Calculated properties

a single Bi adatom on Ta(110)
functional: r²SCAN+rVV10
nearest Ta neighbor distance at the minimum-energy binding site: 2.87 Å
h_ad at the global-minimum site (zero at the clean surface's outermost atom): 2.28 Å
Bader charge in the ground-state adsorption site: -0.52 e
unsigned Hirshfeld spin moment of the adatom in its ground-state adsorption site: 0.00 μB